First-principles data

sinoite (Si$_2$N$_2$O), Co hopping between interstitial positions, path: the lowest for long-range travel along one line, charge +1
functional: HSE06
remark: not checked against measurements
migration barrier: 0.26 eV

rock salt MgO, Sb hopping between interstitial positions, path: the lowest for long-range travel, charge -1
functional: PBEsol
remark: not checked against measurements
migration barrier: 0.79 eV
migration volume (positive if pressure raises the barrier): 4.3 Å³
slope of the migration barrier with tensile biaxial strain in the (001) plane (minimum over orientations): -101 meV/%
slope of the migration barrier with tensile biaxial strain in the (001) plane (maximum over orientations): -37 meV/%
slope of the migration barrier with tensile strain under uniaxial stress along [110] (minimum over orientations): -121 meV/%
slope of the migration barrier with tensile strain under uniaxial stress along [110] (maximum over orientations): 26 meV/%